Q: What does r2SCAN give for MnRhSn (P6₃/mmc, no. 194)?
A: The Vzz(Mn) is -0.95 ×10²¹ V/m², the quadrupole asymmetry parameter for manganese is 0.00, the Mn quadrupolar coupling magnitude is 7.54 MHz, the frequency of the uppermost Mn NQR line is 2.26 MHz, the Vzz(Rh) is 5.95 ×10²¹ V/m² and the quadrupole asymmetry parameter for rhodium is 0.00.